DFT results

Q: What does PBEsol at r²SCAN's lattice give for the P<sub>Si</sub>–Cl<sub>C</sub> complex in 4H-carborundum (4H polytype, charge +2, Cs symmetry)?
A: The ⟨d(P–C)⟩ over 3 C neighbors of the defect P is 1.802 Å.

Task: estimate the HSE result for Ni<sub>i</sub> in α-aluminium oxide (R-3c) (charge +2, spin 1, about S6 symmetry, nucleus: Ni with 6 O at 1.97 Å and 2 Al at 2.24 Å, part of the defect and with the most spin) (remark: transition-metal guests' couplings missed their lab check; the orbital term is left out, and may be large).
Answer: b(⁶¹Ni) (A∥ = a<sub>iso</sub> + 2b) 5.33 MHz

Q: What does transition-state theory on RPBE with r²SCAN+rVV10's prefactor give for an adsorbed Sb monomer at a type-B step (triangular microfacet) on Al(111) (remark: the same calculation in r2SCAN+rVV10 missed its lab check on barriers)?
A: The jump rate per path over the step edge to the lower terrace at 25 °C is 520000 s⁻¹, the jump rate per path over the step edge to the lower terrace at 100 °C is 1.1e+07 s⁻¹, the jump rate per path over the step edge to the lower terrace at 250 °C is 3.4e+08 s⁻¹ and the jump rate per path over the step edge to the lower terrace at 400 °C is 2.3e+09 s⁻¹.

Task: estimate the r²SCAN+rVV10//rev-vdW-DF2 result for Al(CH<sub>3</sub>)F<sub>2</sub>* dissociation into AlF<sub>2</sub>* and CH<sub>3</sub>* on Pt(111) (remark: the same calculation in rev-vdW-DF2 missed its lab check).
Answer: apparent activation energy relative to the gas-phase reactant -2.10 eV

Q: What does r²SCAN on r²SCAN+rVV10 geometries give for a surface Hf atom (bonded to 6 O, and to O of the adsorbate; 1.9 Å below the adsorbate-free surface's top heavy atom; one of 2 alike) beside the adsorbed product of the step Fe(CO)5 → Fe(CO)4* + CO on OH-terminated m-HfO<sub>2</sub>(-111) (terminal OH: 2.3 nm⁻², bridging OH: 2.3 nm⁻²) (coverage 0.76 per nm²) (remark: the product may have lower forms)?
A: The net Bader charge of the hafnium atom in the ground state is 2.65 e and the highest minus lowest initial-state Hf 4f7/2 core-level shift (CLS) among like atoms is 0.10 eV.

Task: estimate the LAK on r²SCAN geometries result for an O atom (bonded to 1 In, 1 Ga and 1 Zn; 3.98 Å from the defect) at interstitial H (charge +1; as a hydroxyl; nearest metals Zn at 2.3 Å, Ga at 2.6 Å, In at 2.6 Å, In at 2.7 Å and Ga at 2.9 Å) in amorphous In-Ga-Zn oxide (In:Ga:Zn = 2:3:1) (remark: such values missed their lab check; a learned potential made the glass).
Answer: ¹⁷O C_Q 5.76 MHz

Task: estimate the rev-vdW-DF2 result for the vicinal Ir(211) surface covered by a layer of atomic O (5.5 O atoms/nm²) (remark: this method missed its lab check on pure metals).
Answer: ⟨E<sub>ads</sub>⟩ per O, reference H<sub>2</sub>O(g) − H<sub>2</sub>(g), negative if exothermic 0.30 eV

Q: What does DD-RSH-CAM give for Bi<sub>S</sub> in ordered GeSe<sub>0.25</sub>S<sub>0.75</sub> (P-1) (an ordered alloy, on the 2i site with 3 Ge neighbours at a mean 2.43 Å) (remark: may be too deep; a charge may not be stable; this method missed its lab check on levels)?
A: The PL FWHM (300 K, electron capture, initial charge 0) is 0.25 eV.

Task: estimate the harmonic transition-state theory on r²SCAN+rVV10//rev-vdW-DF2 result for the bond-breaking step (CH₃)₂NNH₂* → CH₃N(CH₂)NH₂* + H* on chlorine-precovered rhodium (111), 6.0 Cl nm⁻² (surface cell area 1.01 nm²) (remark: the same calculation in rev-vdW-DF2 missed its lab check on clean surfaces' barriers; the slab's lower magnetic state isn't used; may be too fast, as any rise to the separated fragments isn't counted).
Answer: log10 of the rate constant of the forward reaction in s⁻¹ at 200 °C 7.4, log10 of the rate constant of the forward reaction in s⁻¹ at 300 °C 8.4 and log10 of the rate constant of the forward reaction in s⁻¹ at 400 °C 9.1

Task: estimate the RPBE//rev-vdW-DF2 result for the reaction SiHCl3* → SiCl3* + H* on Si-terminated IrSi(011) (axes b < a < c) precovered with 3.8 PF3 per nm² (1.57 nm² cell).
Answer: apparent activation energy relative to the gas-phase reactant 1.57 eV and TS energy shift, covered minus clean surface, gas-referenced 1.17 eV

Q: What does ωB97M-V/C-PCM//B3LYP-D4 give for Si–Si bond rupture by HF in an aqueous medium for silicon modeled as SiH<sub>3</sub>-SiH<sub>3</sub> (1 further explicit water, etchant at 1 mol/L, direct path with no adduct) (remark: this method missed its lab check; a structure keeps a stray imaginary mode)?
A: The free-energy barrier from the separated reactants for Si–F bond formation and Si–Si bond cleavage with 2 hydrogen transfers at 25 °C is 173.1 kJ mol⁻¹.

Task: estimate the RPBE//r²SCAN+rVV10 result for the ligand transfer O* + BF3 → O-BF2* + F*, which hands F to a top Zr atom (originally bonded to 6 O) on m-ZrO<sub>2</sub>(-111), clean surface (1.33 nm² cell) (remark: not checked against measurements; a higher saddle may lie on the way; the ligand ends on another atom; the saddle covers only a later part of the step).
Answer: reaction barrier with respect to the adsorbed reactant 0.11 eV and ΔE<sub>TS</sub> (relative to the separated reactants) -1.07 eV

Q: What does RPBE//r²SCAN+rVV10 give for the etch reaction MgO(s) + 2 iPrOH(g) → Mg(OiPr)2(g) + H2O(g) of MgO in its bulk form (Fm-3m) (remark: only r2SCAN+rVV10 has a lab check's verdict)?
A: The overall ΔE per removed atom is 2.37 eV.

Q: What does HSE06+D3(BJ)//r²SCAN+rVV10 give for Zn_2/GaAs(110) (clean surface) (unreacted with the surface) (remark: the same calculation in r2SCAN+rVV10 missed its lab check)?
A: The energy of the non-flat (heaped or upright) geometry referenced to the flat-lying geometry is 0.36 eV.

Task: estimate the LAK on r²SCAN geometries result for an O atom (bonded to 3 Ga; 3.24 Å from the defect) at an O vacancy holding one H (charge -1; as H on metal; the missing O was bonded to 3 In and 1 Ga; nearest metals In at 1.6 Å, Ga at 1.7 Å, In at 2.4 Å, In at 2.4 Å and Ga at 3.6 Å) in amorphous indium-gallium oxide (1:1 In:Ga) (remark: such values missed their lab check; a learned potential made the glass; metals trap two of the electrons, and in HSE06 such forms are almost never as stable as charge +1).
Answer: ¹⁷O C_Q 6.72 MHz

Q: What does HISS give for an N vacancy with added H near the interface of Si3N4 on the polar faces of Al0.25Ga0.75N (1.4 Å into the amorphous Si3N4 from interface 2, the N face, (000-1), of Al0.25Ga0.75N against Si3N4) (remark: one site in one model; the passivant doesn't stay bonded at the defect; its depth differs with its charge; not checked against measurements)?
A: The binding energy with respect to free atomic hydrogen (positive if favorable) for a Fermi level at the Al<sub>0.25</sub>Ga<sub>0.75</sub>N valence band edge is 6.52 eV and the H binding energy relative to the gas-phase atom (positive when bound, E<sub>F</sub> midway between the VBM and CBM of Al<sub>0.25</sub>Ga<sub>0.75</sub>N) is 4.22 eV.

Q: What does r²SCAN give for the P<sub>S</sub>–N<sub>S</sub> complex in molybdenite (molybdenum(IV) sulfide) (P6<sub>3</sub>/mmc) (2H polytype, at the measured lattice, charge 0, C3v symmetry, atom: the defect's N, with 3 Mo and 1 P as neighbours) (remark: the structure may be metastable in r2SCAN)?
A: The on-site force constant along the stiffest axis (all other atoms fixed) is 20.5 eV/Å², the on-site force constant along the intermediate principal axis (all other atoms fixed) is 20.1 eV/Å² and the smallest eigenvalue of the on-site force-constant matrix with all other atoms held fixed is 11.7 eV/Å².

Task: estimate the ωB97M-V//r²SCAN+rVV10 result for CH<sub>4</sub> adsorbed on GaN(0001) with 3/4 of the surface Ga atoms capped by H (coverage 0.95 per nm², intact) (remark: not checked against measurements; the slab has an unscreened polarization field).
Answer: adsorption energy (negative if bound) -0.41 eV

Q: What does rev-vdW-DF2//r²SCAN+rVV10 give for the reaction NH3 → NH2* + H* (dissociative adsorption) on bare TiN film surface, (100) orientation (1.16 nm² cell) (remark: not checked against measurements; its electronic state is in doubt)?
A: The precursor-state adsorption energy before reaction (negative = bound) is -0.86 eV, the energy of the product relative to the separated reactants is 0.15 eV and the energy of reaction from isolated reactants to product, at the best site identified is -0.10 eV.

Q: What does RPBE on r²SCAN geometries give for Ge on Ta's site in amorphous Cu50Ta50 (mean over sites) (remark: not checked against measurements; a learned potential made the glass; only 1 site gave a value; sites were chosen for an easy hop of the host's atom)?
A: The E<sub>b</sub>(solute–V_Ta), neighbouring pair, positive for attraction is -0.15 eV and the vacancy exchange barrier with a neighboring Ta vacancy is 0.27 eV.

Task: estimate the r²SCAN result for Cu substituting for Ni at the Σ5 (310)[001] symmetric tilt grain boundary in fluorite NiSi<sub>2</sub> (substituting for Ni 0.9 Å from the boundary plane, one solute atom per 0.92 nm²) (remark: not checked against measurements).
Answer: segregation energy from substitutional solution in the NiSi<sub>2</sub> bulk (negative when the solute is bound) -0.54 eV

Task: estimate the transition-state theory on RPBE with r²SCAN+rVV10's prefactor result for a N monomer on Mo(211) (remark: the same calculation in r2SCAN+rVV10 missed its lab check on barriers).
Answer: hopping rate per path in the easiest direction at 25 °C 43 s⁻¹, hopping rate per path in the easiest direction at 100 °C 8200 s⁻¹, hopping rate per path in the easiest direction at 250 °C 3.3e+06 s⁻¹ and hopping rate per path in the easiest direction at 400 °C 9.2e+07 s⁻¹

Q: What does r²SCAN with a full core hole give for an O atom (neighbours Zn at 1.96 Å (which has 4 O), Zn at 1.97 Å (4 O), Zn at 2.02 Å (4 O), Zn at 2.07 Å (4 O)) in amorphous gallium-zinc oxide (1:5 Ga:Zn) (defect-free, quenched sample 4, 1 eV broadening, energy scale calibrated to ZnO's measured peak) (remark: such values missed their lab check; a learned potential made the glass)?
A: The E<sub>onset</sub> (O K-edge, σ = 0.25 Mb) is 532.28 eV, the O K-edge XAS centroid (528–548 eV) is 538.35 eV, the photon energy of the 1st of 2 absorption maxima at the oxygen K edge is 534.9 eV and the E<sub>peak</sub> (O K-edge XAS, 2nd of 2 peaks) is 542.4 eV.

Task: estimate the PBEsol on r²SCAN geometries result for F on O's site (3.8 Å into the orthorhombic Hf0.5Zr0.5O2 from the electrode's outer plane that the polarization points towards; nearest its centre are F at 0.0 Å, Hf at 2.1 Å and Zr at 2.2 Å) in a stack of TiN(111)/Hf<sub>0.5</sub>Zr<sub>0.5</sub>O<sub>2</sub> (orthorhombic)/TiN(111) + 5.6 O/nm² (remark: atoms' shifts narrowly missed their lab check; one small model of the interface; the oxide has a head-to-head domain wall).
Answer: Hf 4f ΔBE due to the defect (initial state, single atom, r = 3.5 Å from the defect centre) 0.05 eV